Simulation summary

Re adatom on free-standing monolayer 2H-WS2; HSE06 (remark: the same atoms are lower as another defect; such sites, shapes and spins missed their lab check); z(Re) − z(outer atomic plane), charge state q = 0: 1.26 Å; Re Bader charge, charge state 0: 0.55 e; net spin magnetic moment (q = -1): 2 μ_B; nearest-neighbor Re–S distance in charge state -1: 2.21 Å; z(Re) − z(outer atomic plane), charge state q = -1: 1.12 Å; Re Bader charge, charge state -1: 0.48 e